First-principles data

- bare α-Al2O3(0001), etch step NF3(g) → F (on 1 Al) + NF2 (on 1 O), with the surface's O-Al and O-Al formed (NF3 breaking its N-F bond), 1.37 nm² cell: r²SCAN+rVV10 ZPE correction to Ea (from the adsorbed state) -0.04 eV, ZPE correction to ETS (referenced to separated reactants) 0.01 eV, zero-point energy contribution to the adsorption energy prior to reaction 0.05 eV, difference in zero-point vibrational energy between the product and the separated reactants 0.04 eV
- m-zirconia, Pd replacing Zr, charge -3, spin 1/2, about C1 symmetry, nucleus: Pd with 4 O at 2.09 to 2.26 Å, part of the defect and with the most spin: PBEsol on HSE06 geometries (remark: transition-metal guests' couplings missed their lab check; the orbital term is left out, and may be large) isotropic ¹⁰⁵Pd hyperfine coupling a 78.8 MHz, anisotropic hyperfine parameter b for ¹⁰⁵Pd (A∥ = a + 2b) 38.9 MHz
- a-SiO2 with an areal Si-CH3 density of 4.1 per nm², recoil ejection of Si(CH3) from the surface, Si(CH3) given 30.63 eV along the outward surface normal as one unit, bound by 3 Si-O bonds, Si 2.25 Å beneath the top atom, 1.45 nm² cell, T = 0 K, one MD run, leaving fragment counted as the kicked atoms and any ligands that stayed on them, without those that detached: r²SCAN molecular dynamics (remark: a learned potential made the glass) height gained by the departing fragment at t = 4.61 fs 0.53 angstrom, height gained by the departing fragment at t = 9.22 fs 1.04 angstrom, height gained by the departing fragment at t = 13.86 fs 1.50 angstrom, height gained by the departing fragment at t = 19.49 fs 2.02 angstrom, height gained by the departing fragment at t = 25.76 fs 2.52 angstrom, height gained by the departing fragment at t = 33.51 fs 3.04 angstrom
- zincite (zinc oxide), Os replacing Zn, total magnetization (μB): 1 for q = +3, 0 for q = +2: DFT-r2SCAN (remark: the carrier changes its orbital on the way; from an extrapolated curve; such barriers missed their lab check, and real ones can be far lower) ΔEb for electron capture, q = +3 (classical, from potential energy curves along the configuration coordinate) 0.02 eV
- Ir(CH2CHCH2)2(CH2CHCH) on the (100) surface of iridium: r²SCAN+rVV10//rev-vdW-DF2 (remark: the same calculation in rev-vdW-DF2 missed its lab check) formation energy E_f with respect to solid iridium and gaseous CH4 and H2 6.22 eV
- protolytic equilibrium [Au(C2HO4)(H2O)] ⇌ [Au(C2O4)(H2O)]⁻ + H⁺ in aqueous medium, ligand, in any protonation state: oxalate: LC-ωPBE-D3(BJ)/SMD//B3LYP-D4 with no outer waters and a literature proton hydration energy (remark: the same calculation in ωB97M-V/SMD missed its lab check; the method's mean absolute error on like measurements is 4.1 log units) acid dissociation exponent at 25 °C 5.0
- HfZrO4 (space group Cmmm), Ag on Zr's site: DFT-r2SCAN (remark: the spin is unsure) unpaired-spin count for q = +1 0.0, unpaired-spin count for q = 0 1, unpaired-spin count for q = -1 2, unpaired-spin count for q = -2 1, unpaired-spin count for q = -3 0.0, local magnetic moment on the Ag atom in charge state 0, within its PAW sphere 0.36 μ_B
- the third intermediate in the aqueous cleavage of the Zr-O bond of Zr(OSiH3)2(OH)-OSiH3 (a cluster model of a silicate of Zr) by HF2⁻, 3 further explicit waters, etchant at 1 mol/L, a path on which the metal first binds the new group; at this point: with the bond whole and a new group other than water on the metal: B3LYP-D4/C-PCM internuclear distance of the scissile Zr–O bond to the leaving group 2.327 angstrom
- aqueous wet-etch step in which water, with help from NH3, breaks the Si-C bond of the low-k OSG model Si(OSiH3)(OH)2-CH3, with 3 extra explicit water molecules and 1 M etchant, via an associative route: B3LYP-D4/C-PCM (remark: this method missed its lab check) ΔG at 25 °C from the lower to the upper of the two points defining the ωB97M-V barrier 173.3 kJ/mol
- substitutional Ti on the Mo site next to Te vacancy in freestanding 2H-MoTe2 monolayer: r²SCAN+rVV10 (remark: not checked against measurements) formation energy when neutral (from hcp Ti, bcc Mo and solid Te) 1.49 eV
- gas-phase ion-pair formation e⁻ + IrCp(vtms)(CO) → IrCp(CO)⁻ + SiMe3(vinyl)⁺ + e⁻, vtms: vinyltrimethylsilane: B2GP-PLYP-D3(BJ)//ωB97X-D3(BJ) (remark: not checked against measurements) 0 K thermochemical threshold energy 10.39 eV
- P substituting for Mo at the coincidence interface of tetragonal MoSi2(110) with N-terminated WC-type TaN(0001), one solute atom per 0.71 nm², matched at 4:9 surface cells, rotated by 0.1°, TaN strained by 2.8% and 2.5%: DFT-PBEsol (remark: the same calculation in r2SCAN missed its lab check; an idealized interface, with no sites tried inside the TaN; the fracture surfaces are metastable) effect of solute on work of separation, per solute atom, Rice-Wang (positive = cohesion-enhancing, negative = embrittling), TaN-side fracture surface carrying the solute -2.36 eV